rocksalt MgO, Sn at the Mg position, in its lowest form at each charge / DFT (r2SCAN) (remark: not checked against measurements) / charge-state +2 relaxation volume, Fermi level pinned to the valence band edge 8.8 Å^3 / relaxation volume for q = +2, EF at the CBM 28.4 Å^3 / slope of defect formation energy vs. (001) biaxial tensile strain, charge state +2, Fermi level at VBM -128 meV/% / strain derivative of the defect formation energy under uniaxial tension along [110], charge state +2, Fermi level at the VBM -61 meV/%
Mo atom occupying an Ta site in amorphous Ta₄N, mean over sites / DFT (r2SCAN) (remark: a learned potential made the glass) / q_Bader(Mo) -0.23 e / Mo Bader volume 17.9 Å^3 / magnetic moment per Mo atom 0.0 μ_B / d_min(Mo–X), X = any neighbouring atom 2.16 Å
dissociation of gaseous GaH₃(OH₂) into GaH₃ and H₂O / ωB97M-V//ωB97X-D3(BJ) (remark: not checked against measurements) / BDE at 0 K 0.46 eV
gas-phase reaction LaEt3 + H2O → LaEt2(OH) + C2H6 / r2SCAN-D4//PBE0-D3(BJ) (remark: not checked against measurements; the reactants first form a complex; the barrier from the reactants' complex may be much higher) / apparent enthalpy barrier of the single step at 298 K, relative to infinitely separated reactants -68.0 kJ mol⁻¹
methylated amorphous SiO₂ with 2.8 × 10¹⁴ Si-CH₃/cm² and 1.4 × 10¹⁴ OH/cm² (SiOCH model), reaction C5HF6O2* + H* → Hhfac at a full inhibitor layer of hexafluoroacetylacetone (enol) (bound by Hhfac + OH* → C5HO2F6* + H2O; 0.7 per nm²), 1.45 nm² cell / r2SCAN+rVV10 (remark: this method missed its lab check on layers' densities and losses; from a constrained structure, not a true saddle; one patch of a glass that a learned potential made; the products lie above the transition state; the saddle may be that of another motion; the slab may have a lower form) / reaction barrier 3.76 eV
underdense amorphous InGaZnO₄ of density 4.75 g/cm³, O atom (bonded to 1 In, 1 Ga and 1 Zn at 1.86 to 2.21 Å), defect-free, quenched sample 6 / DFT (r2SCAN) (remark: such values missed their lab check; a learned potential made the glass) / ¹⁷O QCC (C_Q) 3.83 MHz / quadrupolar asymmetry 0.73
2H-MoSe₂, Ga at the Mo position / hybrid DFT (HSE06) (remark: not checked against measurements) / highest stable charge state 0.00 e / lower limit of the stable charge states -2 e
wurtzite AlN, Zn at the Al position, in its lowest form at each charge / hybrid DFT (HSE06) (remark: not checked against measurements) / (+/0) charge transition level above the VBM 0.13 eV / rate of change with pressure of ET − EV for the (+1/0) level -3 meV/GPa / ∂(E_CBM − ε(+1/0))/∂P 47 meV/GPa
CH₃CH* → CH₂CH* + H* on the Sc/Si-terminated ScSi(010) surface (lattice constants c < a < b) / harmonic transition-state theory on rev-vdW-DF2 (remark: this method missed its lab check on barriers) / log10 kf(200 °C) in s⁻¹ 8.4 / log10 kf(300 °C) in s⁻¹ 9.1 / log10 kf(400 °C) in s⁻¹ 9.6 / log10(k_rev/s⁻¹) at 300 °C, per site at unit coverages 5.3
amorphous Al₂O₃ surface with an OH density of 7.2 nm⁻², bis(tert-butylimido)bis(dimethylamido)molybdenum adsorbed on a full inhibitor layer of ethanol (bound by EtOH + OH* → C2H5O* + H2O; 5.4 per nm²), less one molecule per cell,, 1.11 nm² cell, gas at 10 Pa / transition-state theory on optB88-vdW//r2SCAN+rVV10 (remark: not checked against measurements; crowded by its periodic images; one patch of a glass that a learned potential made; the slab has a lower form; with estimated vibrations) / log10 of the equilibrium fractional coverage by the intact molecule at 250 °C, ignoring reactions -3.4
gas-phase dissociation TiCpBr → TiCp + Br / ωB97M-V//ωB97X-D3(BJ) (remark: not checked against measurements; a ground state's spin is unsure) / BDE at 0 K 4.85 eV
otherwise H-terminated 4H-SiC(000-1) with bilayer steps, reaction H(g) + CH3* → CH2* + H2(g) (abstraction by a radical) at a surface Si atom at a step's edge, a neighbouring Si bears H, 2.62 nm² cell / ωB97M-V//r2SCAN+rVV10 with a CCSD(T) cluster correction (remark: not checked against measurements) / reactant adsorption energy (negative if bound) 0.02 eV / overall reaction energy, from separated reactants to separated products -0.19 eV / reaction energy excluding product desorption (separated reactants to adsorbed products) -0.24 eV / product desorption energy 0.05 eV